AgPt2Ru (space group P4/mmm) / PBEsol / elastic-constant Debye temperature TD 323.8 K
Zn5Cu4 (space group I4/mmm), at 12 GPa / SevenNet-l3i5 (machine-learned potential) (remark: doubtful: it relaxed to a cell whose proportions differ from the given one's by over 8%) / wavenumber of the lowest-lying optical phonon at the Brillouin zone centre (negative if imaginary) 129.8 cm-1
NaCsO (space group P4/nmm) / PBEsol / calculated electronic band gap 1.87 eV
CsK2PO4 (space group I-42m), at 5 GPa / r2SCAN / volume 17.0 Å³ per atom
1T-silicon ditelluride, under uniaxial strain of -2% in the [11-20] direction / optB88-vdW / wavenumber of the lowest-lying optical phonon at the Brillouin zone centre (negative if imaginary) 82.80 cm-1
CdCu2GeTeSSe2 (space group Cm) / HSE06 / hole conductivity effective mass (directional harmonic mean) 0.258 m₀ / formation energy referenced to the Fmm2 phases of Cu2CdGeS2Se2 and Cu2CdGeTe2Se2 1.595 meV/atom
PtRhLa (space group Imma) / r2SCAN-L / electronic density of states near the Fermi level (within about 0.2 eV) 0.665 states/eV per atom
InPd2Sr (space group P63/mmc), under uniaxial strain of -1% in the [11-20] direction / HSEsol / calculated electronic band gap 0.00 eV